Computed values

## amorphous InGaZnO4, O atom (neighbours Ga at 1.83 Å (which has 4 O), Zn at 2.06 Å (5 O), In at 2.12 Å (5 O), Zn at 2.14 Å (5 O)), defect-free, quenched sample 5, 1 eV broadening, energy scale calibrated to ZnO's measured peak
r2SCAN with half a core hole results
remark: such values missed their lab check; a learned potential made the glass
O K-edge XANES onset energy at σ = 0.25 Mb: 532.59 eV
O K-edge absorption centroid position in the 528–548 eV window: 538.99 eV
O K-edge XAS peak position (1st of 2 peaks): 535.6 eV
hν at the 2nd of 2 O K-edge absorption maxima: 540.4 eV